Simulation summary

ScNiRu2C in P4/mmm, tetragonal was studied in r²SCAN, where its ε2^inter(3 eV) equals 24 and its ε2^inter(5 eV) equals 10.

Within r²SCAN, Sr3Ga4Ge2 in C2/m is found to have an ε2^inter(3 eV) of 14 and an ε2^inter(5 eV) of 6.5.